Simulation summary

Compound; System; Method; Net spin on the atom (in its Voronoi cell) [electrons]
m-HfO2; Tc on Hf's site, charge +2, spin 1/2, about C1 symmetry, nucleus: Tc with 7 O at 1.82 to 2.27 Å, part of the defect and with the most spin; r2SCAN on HSE06 geometries; 0.791